DFT results

- rhodium bismuth selenide (RhBiSe) in P2₁3, #198, Pt at the Rh position (Pt_Rh), 1 in 8: LAK (remark: doubtful: it includes the strain energy of another functional's geometry) substitutional energy 0.16 eV
- CuAu-ordered copper indium disulfide in P4̄m2, #115, Ti at the In position (Ti_In), 1 in 8: DFT-PBEsol substitutional energy -1.15 eV
- Ca4Cu in Cc, Li substituting for Cu, 1 in 6: hybrid DFT (HSE06) substitutional energy 0.11 eV
- B₆PAs₃Sb₂ in P3m1, #156, Bi at the As position (Bi_As) (site 1 of 3), 1 in 12: DFT (LDA) (remark: doubtful: it includes the strain energy of another functional's geometry) substitutional energy 2.10 eV
- β-carborundum, Cd at the Si position (Cd_Si), 1 in 27: hybrid DFT (HSE06) substitutional energy 6.60 eV
- Heusler TaCo₂Al, Ir at the Co position (Ir_Co), 1 in 16: r2SCAN+rVV10 (remark: doubtful: it includes the strain energy of another functional's geometry) substitutional energy -0.62 eV
- Ba₂In₂O₅ (barium indium oxide) in C2/c, #15, Pb at the In position (Pb_In), 1 in 8: DFT (r2SCAN) substitutional energy 1.96 eV
- Pb₅Se₂Te₃ in Fmmm, #69, In at the Pb position (In_Pb) (next to 5 Se and 1 Te), 1 in 15: SevenNet-0 (machine-learned potential) substitutional energy 0.35 eV
- niobium zinc aluminum carbide (Nb₄ZnAlC₂) in P6̄m2, #187, Ta at the Nb position (Ta_Nb) (site 1 of 2), 1 in 16: r2SCAN+SOC substitutional energy 0.01 eV
- titanium platinum telluride (TiPtTe₄) in P3̄m1, #164, Sb at the Pt position (Sb_Pt), 1 in 4: BEEF-vdW substitutional energy 1.47 eV
- Mo₃Al₈ intermetallic in C2/m, #12, Si at the Al position (Si_Al) (site 2 of 4), 1 in 24: hybrid DFT (HSE06) substitutional energy 0.53 eV
- wurtz-stannite MgCu₂SiS₄, Ge at the Si position (Ge_Si), 1 in 4: DFT-PBEsol substitutional energy 0.93 eV